Computed values

orthorhombic Ga₂La₅ (010) (space group Ibam), thickness t = 15.0 Å by GGA-PBEsol → work function 2.65 eV
orthorhombic ordered Cd₀.₂₅Zn₀.₇₅Se₀.₅Te₀.₅ (space group Amm2) by HSE06 → computed widest gap near the Fermi level 1.551 eV, computed gap between filled and empty levels 1.551 eV
hexagonal CoHfYAs₂ (10-10) (space group P6₃mc), thickness t = 10.4 Å by PET-OMat-S+D3(BJ) (machine-learned potential) → surface energy 2.15 J/m2
α-cristobalite germanium(IV) oxide, sodium atom occupying a germanium lattice site, 1-in-8 replacement by GGA-PBEsol → computed gap between filled and empty levels 1.072 eV